First-principles data

Task: estimate the LDA result for YNi3Au2 in P6/mmm (on the lattice of YNi3Cu2).
Answer: N(E) within ~0.2 eV of EF 0.917 states/eV per atom and largest single-site spin moment (m_max) 0.000 μ_B